compound  system  theory  smallest bonded O–Ru distance [Å]  longest O–Ru bond length [Å]  distance from surface O to the bonded Hf atom of the adsorbate [Å]
Ru(0001) with one hcp-bound O atom per four top-layer Ru atoms (2×2 periodicity)  surface O atom (bonded to 3 Ru, and to Hf of the adsorbate; 0.2 Å above the adsorbate-free surface's top heavy atom) beside intact adsorbed HfCl4, adsorbed at an areal density of 0.99/nm²  r2SCAN+rVV10  2.13  2.14  2.01